Computed values

Crystal & Case & Functional & Remark & Result \\
\hline
amorphous hydrogenated silicon carbide (a-SiC:H) containing 42 at.% hydrogen (Si$_{40}$C$_{44}$H$_{60}$ model) & reaction Si-H + H2O → Si-OH + H2 of one molecule with one Si-H bond, at one 1.49 Å bond picked for a low transition state, with the attacked Si bonded to H at 1.49, C at 1.86, C at 1.90 and C at 1.92 Å, and the leaving H to 1 Si, in the product & r2SCAN+rVV10 & the glass is a bond-switching model & atoms-in-molecules (AIM) charge on the Si undergoing attack 2.90 e; AIM charge on the oxygen atom from the reactant molecule -1.47 e \\
Si$_{27}$C$_{18}$O$_{45}$H$_{54}$ model of organosilicate glass (SiCOH) with a methyl-to-silicon ratio of 2:3 & reaction Si-O + NH3 → Si-NH2 + H-O of one molecule with one Si-O bond, at the top of the reaction barrier for one typical 1.61 Å bond, first shell of attacked Si: 4 O, of departing O: 2 Si, starting angle at O 139° & r2SCAN+rVV10 & the glass is a bond-switching model & atoms-in-molecules (AIM) charge on the Si undergoing attack 3.22 e; net atomic charge of the leaving O from Bader analysis -1.51 e; AIM charge on the nitrogen atom from the reactant molecule -1.51 e; atoms-in-molecules (AIM) net charge of the transferred hydrogen 0.57 e \\
low-k organosilicate glass (SiCOH) with a 1:3 CH3:Si ratio (Si$_{30}$C$_{10}$O$_{55}$H$_{30}$ supercell) & reaction Si-CH3 + NH3 → Si-NH2 + CH4 of one molecule with one Si-CH3 bond, final state of the reaction at one representative bond, initial d(Si–C) = 1.83 Å, attacked Si bound to 3 O + 1 C, leaving C to 3 H + 1 Si, initial angles to the bond at C = 109°, 111°, 112° & r2SCAN+rVV10 & the glass is a bond-switching model & atoms-in-molecules (AIM) charge on the Si undergoing attack 3.23 e; AIM charge on the nitrogen atom from the reactant molecule -1.62 e \\
amorphous Si2N2O & reaction Si-N + HF → Si-F + H-N of one molecule with one Si-N bond, at one 1.75 Å bond picked as typical, with the attacked Si bonded to 2 O and 2 N, and the leaving N to 3 Si at angles of 131° and 132° to the bond, in the product & r2SCAN+rVV10 & a learned potential made the glass & atoms-in-molecules (AIM) charge on the Si undergoing attack 3.22 e; net atomic charge of the leaving N from Bader analysis -1.95 e; AIM charge on the fluorine atom from the reactant molecule -0.87 e; atoms-in-molecules (AIM) net charge of the transferred hydrogen 0.43 e \\
amorphous silicon oxycarbide with 9% C and no H (modelled as Si42C10O64) & reaction Si-O + HCl → Si-Cl + H-O of one molecule with one Si-O bond, at one 1.66 Å bond picked as typical, with the attacked Si bonded to 3 O and 1 C, and the leaving O to 2 Si at an angle of 129° to the bond, at the transition state & r2SCAN+rVV10 & the glass is a bond-switching model & atoms-in-molecules (AIM) charge on the Si undergoing attack 3.04 e; net atomic charge of the leaving O from Bader analysis -1.53 e; AIM charge on the chlorine atom from the reactant molecule -0.67 e; atoms-in-molecules (AIM) net charge of the transferred hydrogen 0.63 e \\
hydrogenated amorphous silicon carbonitride (SiCN:H) with 39% H (modelled as Si36N22C28H54) & reaction Si-CH3 + H2O → Si-OH + CH4 of one molecule with one Si-CH3 bond, at one 1.85 Å bond picked for a low product, with the attacked Si bonded to 2 N and 2 C, and the leaving C to 3 H and 1 Si at angles of 108°, 110° and 114° to the bond, before the molecule comes & r2SCAN+rVV10 & the glass is a bond-switching model & atoms-in-molecules (AIM) charge on the Si undergoing attack 2.96 e; net atomic charge of the leaving C from Bader analysis -0.75 e \\
organosilica glass (SiCOH) with equimolar CH3 and Si (model composition Si$_{22}$C$_{22}$O$_{33}$H$_{66}$) & reaction Si-O + HF → Si-F + H-O of one molecule with one Si-O bond, in the final state after cleaving one typical 1.63 Å bond of a 133° Si–O–Si bridge, attacked Si center with 3 O and 1 C ligands, leaving O linked to 2 Si & r2SCAN+rVV10 & the glass is a bond-switching model & atoms-in-molecules (AIM) charge on the Si undergoing attack 3.16 e; net atomic charge of the leaving O from Bader analysis -1.45 e; AIM charge on the fluorine atom from the reactant molecule -0.86 e; atoms-in-molecules (AIM) net charge of the transferred hydrogen 0.64 e \\
organosilicate glass (SiCOH) with CH2 as a quarter of its bridges (modelled as Si32C16O48H32) & reaction Si-C + NH3 → Si-NH2 + H-C of one molecule with one Si-C bond, at one 1.87 Å bond picked as typical, with the attacked Si bonded to 2 O and 2 C, and the leaving C to 2 H and 2 Si at angles of 108°, 108° and 120° to the bond, at the transition state & r2SCAN+rVV10 & the glass is a bond-switching model & atoms-in-molecules (AIM) charge on the Si undergoing attack 3.07 e; net atomic charge of the leaving C from Bader analysis -1.24 e; AIM charge on the nitrogen atom from the reactant molecule -1.48 e; atoms-in-molecules (AIM) net charge of the transferred hydrogen 0.49 e \\
amorphous Si$_{36}$F$_{8}$O$_{68}$ representing fluorosilicate glass (SiOF) with 7 at.% F & reaction Si-F + HBr → Si-Br + HF of one molecule with one Si-F bond, at one 1.58 Å bond picked as typical, with the attacked Si bonded to F at 1.58, O at 1.60, O at 1.62 and O at 1.62 Å, and the leaving F to 1 Si, before the molecule comes & r2SCAN+rVV10 & the glass is a bond-switching model & atoms-in-molecules (AIM) charge on the Si undergoing attack 3.28 e; net atomic charge of the leaving F from Bader analysis -0.84 e \\
a-SiOCN containing 11 at.% H (Si$_{40}$O$_{40}$N$_{18}$C$_{10}$H$_{14}$ cell) & reaction Si-O + H2 → Si-H + H-O of one molecule with one Si-O bond, at one 1.68 Å bond picked for a low transition state, with the attacked Si bonded to 2 O, 1 N and 1 C, and the leaving O to 2 Si at an angle of 153° to the bond, with the molecule beside it, before it reacts & r2SCAN+rVV10 & the glass is a bond-switching model & atoms-in-molecules (AIM) charge on the Si undergoing attack 3.04 e; net atomic charge of the leaving O from Bader analysis -1.63 e; Bader charge of the molecule's attacking hydrogen -0.03 e; atoms-in-molecules (AIM) net charge of the transferred hydrogen 0.03 e \\
amorphous hydrogenated silicon nitride (SiN:H) with 20 atomic percent hydrogen (simulation cell Si$_{44}$N$_{62}$H$_{26}$) & reaction Si-H + HBr → Si-Br + H2 of one molecule with one Si-H bond, at one 1.48 Å bond picked as typical, with the attacked Si bonded to 1 H and 3 N, and the leaving H to 1 Si, with the molecule beside it, before it reacts & r2SCAN+rVV10 & the glass is a bond-switching model & atoms-in-molecules (AIM) charge on the Si undergoing attack 2.99 e; net atomic charge of the leaving H from Bader analysis -0.68 e; AIM charge on the bromine atom from the reactant molecule -0.13 e; atoms-in-molecules (AIM) net charge of the transferred hydrogen 0.12 e \\
a-Si:H (10% H, H$_{12}$Si$_{108}$ cell) & reaction Si-Si + H2O → Si-OH + H-Si of one molecule with one Si-Si bond, at one 2.43 Å bond picked for a low transition state and for a low product, with the attacked Si bonded to 4 Si, and the leaving Si to 4 Si at angles of 62°, 91° and 119° to the bond, with the molecule beside it, before it reacts & r2SCAN+rVV10 & a learned potential made the glass & atoms-in-molecules (AIM) charge on the Si undergoing attack -0.22 e; net atomic charge of the leaving Si from Bader analysis -0.06 e; AIM charge on the oxygen atom from the reactant molecule -1.26 e; atoms-in-molecules (AIM) net charge of the transferred hydrogen 0.57 e \\
Hf$_{2}$Si$_{2}$O$_{5}$N$_{2}$ glass & reaction Si-N + NH3 → Si-NH2 + H-N of one molecule with one Si-N bond, at one 1.78 Å bond picked for a low transition state and for a low product, with the attacked Si bonded to 3 O and 1 N, and the leaving N to 3 Si at angles of 116° and 120° to the bond, before the molecule comes & r2SCAN+rVV10 & a learned potential made the glass & atoms-in-molecules (AIM) charge on the Si undergoing attack 3.21 e; net atomic charge of the leaving N from Bader analysis -2.30 e \\
Si$_{36}$O$_{75}$H$_{6}$ model of amorphous SiO$_{2}$ with a 1:6 OH-to-Si ratio & reaction Si-O + HF → Si-F + H-O of one molecule with one Si-O bond, state: pre-reaction complex, site: one bond selected for low TS energy, length: 1.61 Å, attacked Si neighbours: 4 O, leaving O neighbours: 2 Si, bond angle at leaving O: 130° & r2SCAN+rVV10 & the glass is a bond-switching model & atoms-in-molecules (AIM) charge on the Si undergoing attack 3.26 e; net atomic charge of the leaving O from Bader analysis -1.63 e; AIM charge on the fluorine atom from the reactant molecule -0.80 e; atoms-in-molecules (AIM) net charge of the transferred hydrogen 0.76 e \\
amorphous Si3N4 & reaction Si-N + NH3 → Si-NH2 + H-N of one molecule with one Si-N bond, at one 1.74 Å bond picked as typical, with the attacked Si bonded to 4 N, and the leaving N to 3 Si at angles of 118° and 124° to the bond, before the molecule comes & r2SCAN+rVV10 & a learned potential made the glass & atoms-in-molecules (AIM) charge on the Si undergoing attack 3.08 e; net atomic charge of the leaving N from Bader analysis -2.31 e \\